Nb₆PtGa (space group Pm-3, #200), on the lattice of Mo6PtGa / DFT-r2SCAN / electronic DOS in a window of about ±0.2 eV centered on the Fermi energy: 1.359 states/eV per atom
Sc3Al (space group I4/mmm), on the lattice of Sc3Ga / OFR2 / electronic DOS in a window of about ±0.2 eV centered on the Fermi energy: 1.023 states/eV per atom / mean Fermi speed: 1.762 10⁵ m/s
AlBNP (space group Pmm2, #25), -3% biaxial strain in the (010) plane / r²SCAN+D4 / electronic DOS in a window of about ±0.2 eV centered on the Fermi energy: 0.145 states/eV per atom / mean in-plane stress σ∥ (positive = tensile): -6.755 GPa
TiNb₄AlC₂ (space group P-6m2, #187) / DFT-HSE06 / electronic DOS in a window of about ±0.2 eV centered on the Fermi energy: 0.560 states/eV per atom
Zr₄CN (space group Cmmm, #65) / TPSS / electronic DOS in a window of about ±0.2 eV centered on the Fermi energy: 0.621 states/eV per atom
Sc₂AgGa₃ (space group Pmm2, #25), at 16 GPa / DFT-PBEsol / electronic DOS in a window of about ±0.2 eV centered on the Fermi energy: 0.536 states/eV per atom
Hf₄AsC₂S (space group P-6m2, #187) / HSE03 / electronic DOS in a window of about ±0.2 eV centered on the Fermi energy: 0.294 states/eV per atom
Cu₂MnSnOSe₃ (space group Cm, #8) / DFT-PBEsol / electronic DOS in a window of about ±0.2 eV centered on the Fermi energy: 0.212 states/eV per atom / spin polarization near the Fermi level: 39.74 % / arithmetic mean of the Voigt and Reuss shear moduli: 17.94 GPa / VRH Young's modulus: 49.70 GPa / maximum local spin moment: 3.750 μ_B / Poisson's ratio (Hill): 0.385
SrNiAuCd (space group R3m, #160), on the lattice of SrNiAuZn / DFT (LDA) / electronic DOS in a window of about ±0.2 eV centered on the Fermi energy: 0.396 states/eV per atom / mean Fermi speed: 5.526 10⁵ m/s
IrPt2 (space group P-3m1) / optB88-vdW / electronic DOS in a window of about ±0.2 eV centered on the Fermi energy: 1.648 states/eV per atom / mean Fermi speed: 3.755 10⁵ m/s / directionally averaged bare plasma frequency: 7.546 eV / unscreened plasma energy in the basal plane: 7.691 eV / unscreened plasma frequency along c: 7.247 eV / directionally averaged resistivity–mean free path product: 4.441 10⁻¹⁶ Ω m²
MoSiC₂ (space group R3m, #160) / LAK / electronic DOS in a window of about ±0.2 eV centered on the Fermi energy: 0.346 states/eV per atom / mean Fermi speed: 3.212 10⁵ m/s
tantalum metal (space group Im-3m, #229) / vdW-DF3-opt1 / electronic DOS in a window of about ±0.2 eV centered on the Fermi energy: 1.344 states/eV per atom / mean Fermi speed: 6.062 10⁵ m/s
ZrTi3Cu4 (space group P4mm), on the lattice of ZrTi3Au4 / r²SCAN+rVV10 / electronic DOS in a window of about ±0.2 eV centered on the Fermi energy: 0.656 states/eV per atom
Ti₆Zn₂C (space group P-62m, #189) / r²SCAN+SOC / electronic DOS in a window of about ±0.2 eV centered on the Fermi energy: 1.131 states/eV per atom
HfZrLiAg (space group P4mm) / DFT-r2SCAN / electronic DOS in a window of about ±0.2 eV centered on the Fermi energy: 0.412 states/eV per atom / directionally averaged bare plasma frequency: 3.821 eV / unscreened plasma energy in the basal plane: 3.986 eV / unscreened plasma frequency along c: 3.467 eV / directionally averaged resistivity–mean free path product: 20.01 10⁻¹⁶ Ω m² / ρ0λ within the basal plane: 18.45 10⁻¹⁶ Ω m²
Mg₄PdCu (space group I422, #97) / DFT-HSE06 (remark: doubtful) / electronic DOS in a window of about ±0.2 eV centered on the Fermi energy: 0.373 states/eV per atom
Cu2SnTe3 (space group Imm2) / LDA+U / electronic DOS in a window of about ±0.2 eV centered on the Fermi energy: 0.113 states/eV per atom
TaCdI4 (space group C2/m) / optB88-vdW / electronic DOS in a window of about ±0.2 eV centered on the Fermi energy: 0.603 states/eV per atom
TaSnSe₂ (space group P-6m2, #187) / DFT-HSE06 / electronic DOS in a window of about ±0.2 eV centered on the Fermi energy: 0.308 states/eV per atom / mean Fermi speed: 5.722 10⁵ m/s / arithmetic mean of the Voigt and Reuss shear moduli: 27.34 GPa / VRH Young's modulus: 72.38 GPa / elastic modulus C11: 143.1 GPa / elastic modulus C12: 45.29 GPa
BaYPt₂ (space group P4/mmm, #123) / DFT-r2SCAN / electronic DOS in a window of about ±0.2 eV centered on the Fermi energy: 0.446 states/eV per atom / mean Fermi speed: 5.977 10⁵ m/s / directionally averaged bare plasma frequency: 4.759 eV / unscreened plasma energy in the basal plane: 5.164 eV / unscreened plasma frequency along c: 3.823 eV / directionally averaged resistivity–mean free path product: 15.80 10⁻¹⁶ Ω m²
Ca₂Cu (space group I4/mmm, #139) / DFT (LDA) (remark: doubtful) / electronic DOS in a window of about ±0.2 eV centered on the Fermi energy: 0.840 states/eV per atom
MoPt4 (space group I4/m), +1% biaxial strain in the (001) plane / WC / electronic DOS in a window of about ±0.2 eV centered on the Fermi energy: 0.929 states/eV per atom
Pd3AgCu2 (space group P-3m1), +1.2% shear strain between [11-20] and [0001] / DFT-r2SCAN / electronic DOS in a window of about ±0.2 eV centered on the Fermi energy: 0.445 states/eV per atom / energy difference ΔE with respect to the unstrained lattice: 0.275 meV atom⁻¹ / shear stress component: 0.535 GPa
Mg2SbN (space group R-3m) / DFT-r2SCAN / electronic DOS in a window of about ±0.2 eV centered on the Fermi energy: 0.109 states/eV per atom